First-principles data

compound  space group  system  theory  remark  result
Ni7Pd  P2/m, #10  +3% (001) biaxial strain  MACE-MPA-0 (machine-learned potential)  -  E(ε) − E(0) 23.79 meV atom⁻¹; average in-plane normal stress (+ tensile, − compressive) 10.13 GPa
PdSi4TiZr2  Pm, #6  ε_[001] = +4.5%, uniaxial  MACE-MPA-0 (machine-learned potential)  -  E(ε) − E(0) 8.973 meV atom⁻¹; σ (uniaxial, tension positive) 3.916 GPa
ordered W0.5Mo0.5O3  P21, #4  [010] axis strained by -2.25%, remaining dimensions unchanged  DFT (PBEsol)  -  E(ε) − E(0) 2.579 meV atom⁻¹; σ (uniaxial, tension positive) -2.695 GPa
HfN3Zr2  P-3m1, #164  ε_[11-20] = +0.5%, uniaxial  PET-OMat-S (machine-learned potential)  -  E(ε) − E(0) 0.373 meV atom⁻¹; σ (uniaxial, tension positive) 1.955 GPa
Mg5Na2Sn3  I4/mmm, #139  (001) in-plane biaxial strain of +2.25%, no out-of-plane cell relaxation  MACE-MPA-0 (machine-learned potential)  -  E(ε) − E(0) 4.253 meV atom⁻¹; average in-plane normal stress (+ tensile, − compressive) 1.095 GPa
Cu2InAlO4  C2/m  +0.5% uniaxial strain along [100]  DFT (PBEsol)  -  E(ε) − E(0) 0.206 meV atom⁻¹
ScGaN2  P3m1  +3% biaxial strain in the (11-20) plane  MACE-MPA-0 (machine-learned potential)  -  E(ε) − E(0) 14.09 meV atom⁻¹; average in-plane normal stress (+ tensile, − compressive) 5.825 GPa
ordered Mg0.5Zn0.5O  R-3m, #166  ε_[11-20] = +0.5%, uniaxial  DFT (PBEsol)  -  E(ε) − E(0) 0.149 meV atom⁻¹; σ (uniaxial, tension positive) 1.212 GPa
AlGaNP  Pmm2, #25  -0.5% (010) biaxial strain  MACE-MPA-0 (machine-learned potential)  -  E(ε) − E(0) 0.431 meV atom⁻¹; average in-plane normal stress (+ tensile, − compressive) -0.895 GPa
Ga2InP3  Imm2, #44  +1% (001) biaxial strain  PET-MAD-S 1.6 (machine-learned potential)  -  E(ε) − E(0) 1.537 meV atom⁻¹; average in-plane normal stress (+ tensile, − compressive) 1.097 GPa
zinc-blende SeZn  -  +1% (001) biaxial strain  Stillinger-Weber (force field)  -  E(ε) − E(0) 1.318 meV atom⁻¹; average in-plane normal stress (+ tensile, − compressive) 0.937 GPa
willemite-II N4Si3  -  (001) in-plane biaxial strain of +2%, no out-of-plane cell relaxation  DFT-LDA  -  E(ε) − E(0) 13.30 meV atom⁻¹; average in-plane normal stress (+ tensile, − compressive) 10.87 GPa
SSeZr  C2/m, #12  [010] axis strained by +1.5%, remaining dimensions unchanged  GFN1-xTB (tight binding)  doubtful: it relaxed to a cell whose proportions differ from the given one's by over 8%  E(ε) − E(0) 1.440 meV atom⁻¹; σ (uniaxial, tension positive) 1.319 GPa
Al3Ga2InP6  Cm, #8  ε_[001] = -1.6%, uniaxial  SevenNet-l3i5 (machine-learned potential)  -  E(ε) − E(0) 1.196 meV atom⁻¹; σ (uniaxial, tension positive) -1.087 GPa
rutile TiO2  P42/mnm  +1.5% biaxial strain in the (001) plane  GFN1-xTB (tight binding)  -  E(ε) − E(0) 2.887 meV atom⁻¹; average in-plane normal stress (+ tensile, − compressive) 3.228 GPa
Hg2Te3Zn  Imm2, #44  ε_[010] = +1%, uniaxial  CHGNet 0.3.0 (machine-learned potential)  doubtful: it relaxed to a cell whose proportions differ from the given one's by over 8%  E(ε) − E(0) 0.024 meV atom⁻¹; σ (uniaxial, tension positive) 0.024 GPa
ordered Cd0.75Zn0.25S0.25Se0.75  Pm, #6  +2.4% (001) biaxial strain  DFT (PBE)  -  E(ε) − E(0) 6.772 meV atom⁻¹; average in-plane normal stress (+ tensile, − compressive) 1.778 GPa
MoPb2  P6422, #181  ε_[1-100] = -0.75%, uniaxial  EAM (force field)  -  E(ε) − E(0) 0.381 meV atom⁻¹; σ (uniaxial, tension positive) -0.646 GPa
cubic BaO3Zr  Pm-3m, #221  ε_[110] = -2.4%, uniaxial  SevenNet-0 (machine-learned potential)  -  E(ε) − E(0) 6.075 meV atom⁻¹; σ (uniaxial, tension positive) -5.275 GPa
wurtzite SZn  -  -0.5% (0001) biaxial strain  Stillinger-Weber (force field)  -  E(ε) − E(0) 0.355 meV atom⁻¹; average in-plane normal stress (+ tensile, − compressive) -0.571 GPa
wurtzite AlP  -  -1% (0001) biaxial strain  GFN1-xTB (tight binding)  -  E(ε) − E(0) 2.124 meV atom⁻¹; average in-plane normal stress (+ tensile, − compressive) -1.622 GPa
calcite-type VBO3  R-3c  +1% biaxial strain in the (0001) plane, other dimensions held  MACE-MPA-0 (machine-learned potential)  -  E(ε) − E(0) 2.977 meV atom⁻¹; average in-plane normal stress (+ tensile, − compressive) 4.953 GPa
C7Si6Sn  R3m, #160  [0001] axis strained by +2.4%, remaining dimensions unchanged  PET-MAD-S 1.6+D3(BJ) (machine-learned potential)  -  E(ε) − E(0) 9.326 meV atom⁻¹; σ (uniaxial, tension positive) 11.10 GPa
alpha-CuInSe2  -  ε_[001] = -1%, uniaxial  PBE+D3(BJ)  -  E(ε) − E(0) 0.137 meV atom⁻¹; σ (uniaxial, tension positive) -0.323 GPa
half-Heusler CoSbTi  -  [110] axis strained by +2.4%, remaining dimensions unchanged  LAK  -  E(ε) − E(0) 7.413 meV atom⁻¹; σ (uniaxial, tension positive) 5.643 GPa
AgAl4Ni2Ru  R-3m, #166  +1.2% (0001) biaxial strain  PET-OMat-S (machine-learned potential)  -  E(ε) − E(0) 3.447 meV atom⁻¹; average in-plane normal stress (+ tensile, − compressive) 3.355 GPa
BiIO2Sr  Cmcm, #63  ε_[100] = -1%, uniaxial  PET-OMAD-S (machine-learned potential)  -  E(ε) − E(0) 0.579 meV atom⁻¹; σ (uniaxial, tension positive) -0.835 GPa
TiSnSe4  P3m1  +2% biaxial strain in the (0001) plane  PBE+D3(BJ)  -  E(ε) − E(0) 5.528 meV atom⁻¹; average in-plane normal stress (+ tensile, − compressive) 2.078 GPa
ordered In0.6Ga0.4P  R3m, #160  ε_[11-20] = -1.5%, uniaxial  GFN1-xTB (tight binding)  -  E(ε) − E(0) 1.429 meV atom⁻¹; σ (uniaxial, tension positive) -1.260 GPa
O6Pb2ScTa  Pmm2, #25  -0.5% (001) biaxial strain  MACE-MPA-0 (machine-learned potential)  -  E(ε) − E(0) 0.473 meV atom⁻¹; average in-plane normal stress (+ tensile, − compressive) -1.060 GPa
Ga3Al3AsP5  P1  +1.5% shear strain between [100] and [001]  GFN1-xTB (tight binding)  -  E(ε) − E(0) 0.701 meV atom⁻¹; shearing stress (τ) 0.692 GPa
Mg3ZnO4  C2/m  -1.2% biaxial strain in the (001) plane  rigid-ion Morse (force field)  -  E(ε) − E(0) 3.021 meV atom⁻¹; average in-plane normal stress (+ tensile, − compressive) -4.386 GPa